DFT results

crystal  space group  functional  remark  ΔE relative to the WZ phase [meV/atom]
CdS  P6₃/mmc  GGA-PBE  -  177.3
rock-salt InN  Fm-3m  PET-OMAD-S (machine-learned potential)  -  162.6
rocksalt BN  -  non-SCC DFTB (tight binding)  -  1882
AlN  Fm-3m  LDA (VWN)  doubtful: it includes the strain energy of another functional's geometry  97.06
rocksalt GaN  -  GGA-PBE  -  479.3